formula & case & method & remark & Bader charge of Y (ground state) [e] & Bader charge of Y (with the core hole, counting its charge) [e] & range of the initial-state Y 3d5/2 shifts over the like atoms (highest less lowest) [eV] \\
\hline
hydroxylated (111) surface of bixbyite-type Y2O3 with a bridging OH coverage of 3.1 nm⁻² & surface Y atom (bonded to 5 O, and to O of the adsorbate; 1.5 Å below the adsorbate-free surface's top heavy atom; one of 3 alike) beside the adsorbed product of the step OH* + MeSO3H → O3SMe* + H2O, surface concentration Γ = 0.52 nm⁻² & r2SCAN on r2SCAN+rVV10 geometries & the product may have lower forms & 2.21 & 2.53 & 0.21 \\